First-principles data

With DFT (PBE), we obtain for the (001) facet of scheelite-type MoSrO₄ (space group #88) (12.2-Å-thick slab) a surface energy of 0.38 J/m².
Calculations on the (010) facet of WTaSi₄ (space group #65) (15.9-Å-thick slab) with DFT (PBE) yield a surface energy of 2.22 J/m².
Calculations on the (110) facet of zinc-blende BP (space group #216) (20.8-Å-thick slab) with r²SCAN+D3(BJ) (remark: doubtful: it includes the strain energy of another functional's geometry) yield a surface energy of 2.36 J/m².
With SevenNet-0 (machine-learned potential), we obtain for the (100) facet of ordered InP₀.₈As₀.₂ (space group #44) (8.5-Å-thick slab) a surface energy of 0.49 J/m².